Calculated properties

With r2SCAN, we obtain for the calcium magnesium sulfide Ca2MgS3 (P-3m1) an energy separation ΔE to the next valence band of 0.02 eV. With r2SCAN, we obtain for otavite (CdCO3) (R-3c) an energy separation ΔE to the next valence band of 0.31 eV. With r²SCAN+rVV10, we obtain for tetragonal K2SnCl6 (P4/mnc) an energy separation ΔE to the next valence band of 0.00 eV. Calculations on the potassium thallium vanadium oxide K2TlVO4 (Pmmn) with r2SCAN yield an energy separation ΔE to the next valence band of 0.00 eV. With r2SCAN, we obtain for Pb5Ge3O11 (P3) an energy separation ΔE to the next valence band of 0.50 eV. With r2SCAN, we obtain for K2SH2Se (Pm) an energy separation ΔE to the next valence band of 0.00 eV. With r2SCAN, we obtain for K3Li2PdF9 (P-3m1) an energy separation ΔE to the next valence band of 0.01 eV. With r²SCAN+rVV10, we obtain for C36H16F10O2 (P-1) an energy separation ΔE to the next valence band of 0.51 eV. With r2SCAN, we obtain for Li2CrO4·2H2O (P212121) an energy separation ΔE to the next valence band of 0.00 eV. With r2SCAN, we obtain for BaF2 (P63/mmc) an energy separation ΔE to the next valence band of 0.23 eV. Calculations on the actinium bismuth protactinium oxide AcBiPa2O8 (Pmmm) with r2SCAN yield an energy separation ΔE to the next valence band of 0.73 eV. Calculations on the thallium strontium fluoride TlSrF3 (R3c) with r2SCAN yield an energy separation ΔE to the next valence band of 0.00 eV.